Crystal  Space group  Case  Method  Remark  Result
triclinic Cu$_4$Zn$_2$Sn$_2$TeS$_5$Se$_2$  P1, no. 1  long dopant–dopant distance  DFT (r2SCAN)  -  interaction energy of the pair (negative for attraction) -0.124 eV
Ag4Pt5  I4/mmm  -  mBEEF  -  volume 15.7 Å³ per atom
tetragonal Ba$_5$Au$_2$O$_8$  I4/mmm, no. 139  -  hybrid DFT (HSE06)  -  volume 17.4 Å³ per atom
CsMgTlF4  I4mm  -  DFT (r2SCAN)  -  lattice constant a 4.066 Å; lattice constant c 14.91 Å
rhombohedral MnNiSe$_3$  R$\bar{3}$, no. 148  -  PET-OMat-S (machine-learned potential)  without LO-TO splitting  top optical phonon 232 cm⁻¹
RhZn2Ga  P63/mmc  (11-20) surface, 10.4 Å film  DFT (r2SCAN)  -  density of states within about 0.2 eV of the Fermi level 0.397 states/eV per atom
cubic TiRuRhAl  F$\bar{4}$3m, no. 216  Zn$_{\mathrm{Al}}$ defect, 1 in every 8 substituted  optB88-vdW  -  density of states within about 0.4 eV of the Fermi level 0.247 states/eV per atom
beta-LiPb  Pm-3m  neutral Pb-on-Li antisite, 32-atom cell, Pb-rich  DFT (r2SCAN)  -  defect formation energy 0.66 eV
tetragonal ordered Cd$_{0.25}$Hg$_{0.75}$Se  I$\bar{4}$2m, no. 121  Bi$_{\mathrm{Se}}$ defect, 1 in every 16 substituted  mBEEF  doubtful: the moment doesn't fit the electron count, so bands are partly filled on this k-mesh  net spin moment of the cell 0.752 μB; largest spin moment on one atom 0.173 μB
tetragonal TiNb$_2$Ga$_4$  I4/mmm, no. 139  (101)-oriented surface, 12.6-Å-thick slab  hybrid DFT (HSE06)  -  work function 4.50 eV
tetragonal Fr$_2$PoCl$_4$Br$_2$  I4/mmm, no. 139  -  MS1  -  hole mass (harmonic mean over directions) 1.970 m_e
monoclinic CdHg$_2$SeTe$_2$  C2, no. 5  In$_{\mathrm{Cd}}$ defect, 1 in every 4 substituted  PET-MAD-S 1.6 (machine-learned potential)  -  substitution energy 0.27 eV
CaSnN2  R-3m  -  PET-OMAD-S (machine-learned potential)  -  bulk modulus 149 GPa
monoclinic Ba$_2$MgAl$_2$As$_4$  C2/m, no. 12  -  DFT (r2SCAN)  -  hole mass (harmonic mean over directions) 0.504 m_e
Na2ZnFeF6  Amm2  -  SevenNet-0 (machine-learned potential)  -  volume 12.2 Å³ per atom
CdZn3Sn2O8  R-3m  neutral O vacancy (next to 1 Sn and 3 Zn), 28-atom cell  DFT (r2SCAN)  -  mean outward shift of the defect site's first shell of neighbours 0.070 Å; largest shift of a host atom 0.179 Å